Computed values

Nb was studied in DFT-r2SCAN, where its electronic density of states near the Fermi level (within about 0.4 eV) equals 1.342 states/eV per atom. Within DFT-r2SCAN, EuCd2As2 (P-3m1) is found to have an electronic density of states near the Fermi level (within about 0.4 eV) of 0.301 states/eV per atom, an electron spin polarization in an energy window around E$_F$ of 79.28 % and a highest spin magnetic moment among all atomic sites of 6.833 μB. Within DFT-PBE, the N$_{C}$ defect (next to 3 Mo and 3 Nb) in MoWNbC$_3$ (P3m1, #156) (1 in 12) is found to have an electronic density of states near the Fermi level (within about 0.4 eV) of 0.333 states/eV per atom. The Bi$_{Ta}$ defect (next to 6 Te) in TaSeTe (P$\bar{6}$m2, #187) (1 in 8) was studied in DFT (LDA), where its electronic density of states near the Fermi level (within about 0.4 eV) equals 0.662 states/eV per atom. Within DFT-r2SCAN, Al is found to have an electronic density of states near the Fermi level (within about 0.4 eV) of 0.384 states/eV per atom. Fe2Ni2B3 (C2/c) was studied in DFT (LDA) (remark: doubtful: the average over energy may be far from the value at the Fermi level itself, and can even change the other way), where its electronic density of states near the Fermi level (within about 0.4 eV) equals 0.713 states/eV per atom. ordered Sn$_{1.5}$Si$_{0.5}$GeC (P3m1, #156) was studied in SCAN, where its electronic density of states near the Fermi level (within about 0.4 eV) equals 0.197 states/eV per atom. Within DFT-r2SCAN, the Zr$_{Hf}$[0] defect in ordered Hf$_{0.5}$Zr$_{0.5}$C (R$\bar{3}$m, #166) (28-atom cell) (remark: doubtful) is found to have an electronic density of states near the Fermi level (within about 0.4 eV) of 0.124 states/eV per atom.